First-principles data

| crystal | space group | system | theory | result |
|---|---|---|---|---|
| zinc beryllium sulfide Zn₃BeS₄ | R3m | chlorine interstitial defect | the study of a defect (r2SCAN, against HSE06's band edges) | mid-gap defect formation energy in the most favourable chemical-potential limit 2.48 eV; interstitial formation energy at mid-gap (elemental reference) 1.22 eV |
| bismuth aluminum oxide Bi₂Al₄O₉ | Pbam | iron on the bismuth site | the study of a defect (r2SCAN, against HSE06's band edges) | mid-gap defect formation energy in the most favourable chemical-potential limit 1.47 eV |
| Bi2Ge3O9 | P63/m | Zn on Bi's site | the study of a defect (r2SCAN, against HSE06's band edges, with one trapped carrier's self-interaction removed) | mid-gap defect formation energy in the most favourable chemical-potential limit 1.64 eV |
| CaGeO3 perovskite | Pnma | F on O's site | the study of a defect (r2SCAN, against HSE06's band edges) | mid-gap defect formation energy in the most favourable chemical-potential limit -0.21 eV |
| BeGeN₂ | Pna2₁ | fluorine interstitial defect | the study of a defect (r2SCAN, against HSE06's band edges) | mid-gap defect formation energy in the most favourable chemical-potential limit 5.74 eV; interstitial formation energy at mid-gap (elemental reference) 1.25 eV |
| silver mercury indium sulfide AgHg₂InS₄ | Cm | vanadium on the indium site | the study of a defect (r2SCAN+rVV10, against HSE06's band edges) | mid-gap defect formation energy in the most favourable chemical-potential limit 0.72 eV |
| chalcopyrite MgGeAs₂ | - | chromium on the germanium site | the study of a defect (r2SCAN, against HSE06's band edges) | mid-gap defect formation energy in the most favourable chemical-potential limit 1.40 eV |
| titanium tin oxide Ti₃SnO₈ | Immm | copper on the tin site | the study of a defect (r2SCAN, against HSE06's band edges) | mid-gap defect formation energy in the most favourable chemical-potential limit 0.99 eV; E_form (lowest-energy defect site, midgap E_F, growth conditions favouring the defect) 0.99 eV |
| MgGeO₃ | Pbca | copper on the magnesium site | the study of a defect (r2SCAN, against HSE06's band edges) | mid-gap defect formation energy in the most favourable chemical-potential limit 0.44 eV |
| Ag₂Al₂Se₃S | C2 | antimony on the sulfur site | the study of a defect (r2SCAN, against HSE06's band edges) | mid-gap defect formation energy in the most favourable chemical-potential limit 1.65 eV; E_form (lowest-energy defect site, midgap E_F, growth conditions favouring the defect) 1.65 eV |
| SnGeO4 | Cmmm | interstitial Cl | the study of a defect (r2SCAN, against HSE06's band edges, with one trapped carrier's self-interaction removed) | mid-gap defect formation energy in the most favourable chemical-potential limit 6.77 eV; interstitial formation energy at mid-gap (elemental reference) 5.57 eV |
| InAsS₄ | I4̄ | chromium on the arsenic site | the study of a defect (r2SCAN+rVV10, against HSE06's band edges) | mid-gap defect formation energy in the most favourable chemical-potential limit 1.51 eV |
| bismuth magnesium oxide Bi₂Mg₄O₉ | P3̄c1 | magnesium self-interstitial | the study of a defect (r2SCAN, against HSE06's band edges) | mid-gap defect formation energy in the most favourable chemical-potential limit 0.44 eV; interstitial formation energy at mid-gap (elemental reference) -5.39 eV |
| ordered CdTe₀.₇₅Se₀.₂₅ | P4̄3m | antimony on the selenium site | the study of a defect (r2SCAN+rVV10, against HSE06's band edges, with one trapped carrier's self-interaction removed) | mid-gap defect formation energy in the most favourable chemical-potential limit 0.71 eV |
| indium sulfide InS | I4/mmm | nitrogen interstitial defect | the study of a defect (r2SCAN, against HSE06's band edges) | mid-gap defect formation energy in the most favourable chemical-potential limit 3.18 eV; interstitial formation energy at mid-gap (elemental reference) 2.15 eV |
| ordered In₀.₂₅Ga₀.₇₅N | Cm | palladium on the indium site | the study of a defect (r2SCAN, against HSE06's band edges) | mid-gap defect formation energy in the most favourable chemical-potential limit 5.08 eV |